[LDA] WAg (Pm3̄m, cubic), P = 2 GPa: volume per atom = 16 Å^3/atom